DFT results

Within r²SCAN ΔSCF on HSE06 geometries, the mean line of the regular Al atoms inside the amorphous Al2O3 in a stack of o-phase HfO2(100) on an amorphous Al2O3 layer (remark: one small model of the interface) is found to have a core-level Al 2p binding energy (from the valence band maximum of orthorhombic HfO2, calibrated to one measured line) of 72.27 eV.